DFT results

missing O atom near the interface of amorphous SiO$_{2}$ with amorphous InGaZnO$_{4}$, a-SiO$_{2}$ side, 1.6 Å from interface 1, local coordination 2 Si + 1 Zn by r2SCAN (remark: one site in one model; one charge is only metastable; a nearby site is lower; a lower state of another sort isn't counted; the same calculation in HSE06 missed its lab check) => (+2/+1) charge transition level above the a-InGaZnO$_{4}$ VBM 3.90 eV
gas-phase ion-pair formation e⁻ + Ta(OEt)2 → Ta(OEt)⁺ + OEt⁻ + e⁻ by B2GP-PLYP-D3(BJ)//ωB97X-D3(BJ) (remark: not checked against measurements; a ground state's spin is unsure) => 0 K thermochemical limit for the reaction 10.38 eV